Computed values

Formula; Symmetry; System; Functional; Result
GeIn6N8Zn; No. 156; shear strain of +2.25% between the [1-100] and [0001] directions; SevenNet-0 (machine-learned potential); "strain-induced change in total energy 1.094 meV per atom; σ_shear 1.037 GPa"
A-type Gd2O3; -; (0001) in-plane biaxial strain of +1%; SevenNet-l3i5 (machine-learned potential); "strain-induced change in total energy 2.276 meV per atom; average in-plane normal stress (+ tensile, − compressive) 2.464 GPa"
indium gallium aluminum arsenide In2Ga2AlAs5; No. 44; (001) in-plane biaxial strain of +3.6%; PET-MAD-S 1.6 (machine-learned potential); "strain-induced change in total energy 17.25 meV per atom; average in-plane normal stress (+ tensile, − compressive) 3.023 GPa"
Hf2ZrTiO8; P-42m; -1.5% biaxial strain in the (001) plane; PET-OMAD-S (machine-learned potential); "strain-induced change in total energy 6.458 meV per atom; average in-plane normal stress (+ tensile, − compressive) -6.799 GPa"
titanium molybdenum carbide Ti4MoC5; No. 166; uniaxial [0001] strain of +1.5%, laterally clamped; GFN1-xTB (tight binding); "strain-induced change in total energy 2.569 meV per atom; uniaxial stress (+ tensile, − compressive) 5.276 GPa"
cubic Ba2BiO6Ta; -; uniaxially strained by +1.5% along [001]; PET-MAD-S 1.6+D3(BJ) (machine-learned potential); "strain-induced change in total energy 2.698 meV per atom; uniaxial stress (+ tensile, − compressive) 3.556 GPa"
Bi2Sb4Te9; No. 164; (0001) in-plane biaxial strain of -1.5%; PBE+D3(BJ); "strain-induced change in total energy 3.204 meV per atom; average in-plane normal stress (+ tensile, − compressive) -1.058 GPa"
barium zirconium titanium oxide Ba2ZrTiO6; No. 25; uniaxially strained by -0.75% along [001]; PBEsol; "strain-induced change in total energy 0.565 meV per atom; uniaxial stress (+ tensile, − compressive) -1.498 GPa"